crystal; space group; theory; ΔE_f [eV atom⁻¹]
CaIrRuSn2; I-4m2; DFT-HSE06; -0.39
InGa4As2Sb3; Imm2; DFT-HSE06; -0.29
LiZn2GaS4; I-42m; optB88-vdW; -1.06
TiWO5; Amm2; DFT-r2SCAN; -2.62
H2GaBr5; P1; HSE06+D3(BJ); -0.76
Ti2Pd3; C2/m; RPA@r²SCAN; -0.60
NbN2F4; P-1; rVV10; -2.10
Ag2CdSiSe3Te; Cm; PET-OMAD-S (machine-learned potential); -0.26